Calculated properties

a-InGaZnO4, O atom (bonded to 2 In, 1 Ga and 1 Zn; 2.95 Å from the defect) at interstitial H (charge -1; as H on metal; nearest metals Zn at 1.6 Å, Zn at 1.8 Å, Ga at 2.6 Å, Zn at 2.7 Å and In at 3.2 Å) | HSE06 on r2SCAN geometries (remark: such values missed their lab check; a learned potential made the glass; usually not the lowest form at this charge) | C_Q (e²qQ/h) of ¹⁷O 2.10 MHz